{"compound": "CaBi2O4", "space_group": "C2/m", "system": "manganese substitutional on calcium", "method": "HSE06", "ε(2+/+) − Ev [eV]": 1.27, "Ec − ε(2+/+) [eV]": 1.65, "ε(+/0) − Ev [eV]": 1.60, "Ec − ε(+/0) [eV]": 1.32}
{"compound": "AlN", "system": "nitrogen-site vacancy", "method": "DD-RSH-CAM", "ε(3+/2+) − Ev [eV]": 1.45, "Ec − ε(3+/2+) [eV]": 5.02, "ε(2+/+) − Ev [eV]": 1.59, "Ec − ε(2+/+) [eV]": 4.88, "ε(+/0) − Ev [eV]": 4.91, "Ec − ε(+/0) [eV]": 1.56}
{"compound": "InGaAs2", "space_group": "I-42d", "system": "interstitial Ga", "method": "HSE06", "remark": "further charges may be stable", "ε(+/0) − Ev [eV]": 0.86, "Ec − ε(+/0) [eV]": 0.00}
{"compound": "ordered AgCd0.5Zn1.5GaS4", "space_group": "P1", "system": "gallium-site vacancy, at (0.49, 0.34, 1.0), Wyckoff 1a", "method": "HSE06", "ε(-/3-) − Ev [eV]": 1.96, "Ec − ε(-/3-) [eV]": 0.70}
{"compound": "X1 phase Y2SiO5", "system": "nitrogen substitutional on oxygen, 4e site (0.29, 0.07, 0.34)", "method": "r2SCAN with HSE06 band edges", "ε(3+/2+) − Ev [eV]": 1.22, "Ec − ε(3+/2+) [eV]": 5.30, "ε(0/-) − Ev [eV]": 2.21, "Ec − ε(0/-) [eV]": 4.31}
{"compound": "Li4Ca(BO3)2", "space_group": "Pnnm", "system": "beryllium substitutional on boron", "method": "r2SCAN with HSE06 band edges", "ε(+/0) − Ev [eV]": 0.54, "Ec − ε(+/0) [eV]": 6.14, "ε(0/-) − Ev [eV]": 1.50, "Ec − ε(0/-) [eV]": 5.18}
{"compound": "scheelite CaWO4", "system": "native tungsten interstitial", "method": "r2SCAN with HSE06 band edges", "remark": "further charges may be stable", "ε(+/0) − Ev [eV]": 3.89, "Ec − ε(+/0) [eV]": 1.79}
{"compound": "ordered ZnTe0.5Se0.5", "space_group": "P3m1", "system": "vanadium substitutional on zinc, 1b site (1/3, 2/3, 0.47)", "method": "HSE06", "ε(+/0) − Ev [eV]": 0.52, "Ec − ε(+/0) [eV]": 0.98}